1. LaAg3P2S8 in C2/c, Cl_S, 8f site at (0.14, 0.25, 0.31): r²SCAN with HSE06 band edges (remark: further charges may be stable) zero phonon line (electron capture at charge +1) 1.54 eV, relaxation energy (electron capture at charge +1) 1.10 eV, mean phonon energy (electron capture at charge +1) 22 meV, lower bound on the Huang Rhys factor (electron capture at charge +1) 49.7, classical barrier to nonradiative capture (electron capture at charge +1) 0.04 eV
2. La2MgZnTe5 in Cmc21, Zn vacancy: r²SCAN+rVV10 with HSE06 band edges (remark: further charges may be stable) zero phonon line (electron capture at charge 0) 0.70 eV, relaxation energy (electron capture at charge 0) 0.56 eV, mean phonon energy (electron capture at charge 0) 12 meV, lower bound on the Huang Rhys factor (electron capture at charge 0) 46.6, classical barrier to nonradiative capture (electron capture at charge 0) 0.01 eV